Within r²SCAN, a (100)-oriented NiCo$_2$W surface in #119 (film thickness 3.5 Å) is found to have a near-Fermi-level density of states (DOS, window half-width ≈ 0.2 eV) of 0.517 states/eV per atom, a spin polarization P close to the Fermi level of 22.88 % and a maximum local spin moment of 1.908 Bohr magnetons. Within MACE-MPA-0 (machine-learned potential), a (11$\bar{2}$0)-oriented InNiNb$_4$C$_2$ surface in #187 (film thickness 7.8 Å) is found to have a surface formation energy of 1.97 J/m².